Simulation summary

Crystal, Space group, Case, Theory, Remark, Result, measured
VFe2Al, Fm-3m, -, PET-OMat-S (machine-learned potential), -, volume per atom 12 A^3/atom, -
PtNi₃Si₄, "Cmc2₁, #36", [010] axis strained uniaxially by +0.8%, PBE, -, calculated Eg 0.0 eV, -
InGa₅SbAs₅, "P3m1, #156", (0001) in-plane biaxial strain of +1%, PBEsol, -, calculated Eg 0.0 eV, -
Li₂AuCuCd₄, "R3m, #160", -, PBE, -, average DOS within approximately ±0.2 eV of the Fermi level 0.294 states/eV per atom, -
In₂AuCl₃, "P3̄m1, #164", -, PBEsol, without LO-TO splitting, highest optical phonon frequency at Γ 184 cm^-1, -
Na₆PBi, "P6̄m2, #187", -, PBEsol, -, volume per atom 27 A^3/atom, -
zinc-blende aluminum monophosphide, "F4̄3m, #216", -, HSE06+D3(BJ), -, calculated minimum direct band gap 4.216 eV, "smallest direct gap 3.63 eV (zincblende, at zone centre, extrapolated to 0 K)"
MnFeNi₂, "C2/m, #12", -, PBE, not the ground state, lattice parameter a 8.404 Å; lattice constant b 2.503 Å; cell length c 4.345 Å; calculated density 8.414 g/cm³; mean nearest-neighbour distance 2.501 Å; conventional-cell β 99.80 degrees, -
HgZn4Se4Te, Imm2, -2.4% biaxial strain in the (001) plane, HSE06, -, calculated Eg 1.3 eV, -
HfNbC₂, "P4/mmm, #123", -, PBE, -, K0 270 GPa, -
Y₃TiO₆, "P6̄2m, #189", (0001) in-plane biaxial strain of +1.5%, r2SCAN, -, volume per atom 17 A^3/atom, -
Hg₄ZnS₅, "R3m, #160", (101̄0) in-plane biaxial strain of -1.6%, PBE, -, strain component in the direction normal to (101̄0) 1.773 %, -